Calculated properties

* CuAu-ordered copper aluminum sulfide: r²SCAN electronic permittivity by r2SCAN 5.94
* Li2InAl (Pmma), (001) surface: r²SCAN work function 3.93 eV
* Ca$_{2}$H$_{2}$O (P$\bar{3}$m1, #164): HSE calculated band gap 3.20 eV
* Mn$_{4}$GeSi$_{3}$ (Pm, #6): Meep, on r²SCAN contrast of the mask's dense lines 92.9 %, mask's difference in best focus between two pitches 7.4 nm
* Be$_{2}$SeS (I$\bar{4}$2d, #122): DD-RSH-CAM with spin-orbit coupling calculated band gap 4.13 eV
* Rb4Pd (P-3m1): r²SCAN+rVV10 shear modulus 2 GPa, Young's modulus 4 GPa
* barium hexafluoronickelate(IV) (R$\bar{3}$m, #166), wavelength: 193: HSE06 with independent particles, at long wavelengths long-wave refractive index by independent particles on HSE06's bands 1.72, long-wave birefringence by independent particles on HSE06's bands 0.028
* post-perovskite CaPtO$_{3}$, temperature: 300: HSE lattice thermal conductivity along c at 300 K by the Boltzmann equation in HSE06 22.06 W/(m K)
* NaSnBi$_{3}$ (R3m, #160): HSE06, intrinsic part, bands filled at 300 K spin Hall conductivity in HSE06 343 ħ/e S/cm, spin Hall conductivity in HSE06 with the spin along its own flow 148 ħ/e S/cm
* BaCuScS$_{3}$ (Cmcm, #63): Boltzmann equation in r²SCAN share of the lattice thermal conductivity that is tunnelling between modes at 300 K by the Boltzmann equation in r2SCAN 5.81 %, ratio of the best direction's lattice thermal conductivity to the worst's at 300 K by the Boltzmann equation in r2SCAN 1.82, lattice thermal conductivity in its worst direction at 300 K by the Boltzmann equation in r2SCAN 2.37 W/(m K), mean width of the phonons, as a share of their frequency, at 300 K by the Boltzmann equation in r2SCAN 2.18 %, mean lattice thermal conductivity at 300 K by the Boltzmann equation in r2SCAN 3.15 W/(m K)
* Pd$_{2}$Ga$_{2}$O$_{7}$ (C2/m, #12): Boltzmann equation in the hybrid HSE06 share of the lattice thermal conductivity that is tunnelling between modes at 300 K by the Boltzmann equation in HSE06 2.34 %, ratio of the lattice thermal conductivity in HSE06 at 300 K in the best direction to that in the worst 6.2, lattice thermal conductivity in HSE06 at 300 K in the worst direction 4.96 W/(m K), mean width of the phonons, as a share of their frequency, in HSE06 at 300 K 1.1 %, mean lattice thermal conductivity at 300 K by the Boltzmann equation in HSE06 14.59 W/(m K)
* NaAlTe$_{2}$ (I4/mcm, #140): G0W0 from r²SCAN least direct gap by G0W0 from r2SCAN 2.68 eV, excess of the least direct gap over the band gap by G0W0 from r2SCAN 0.04 eV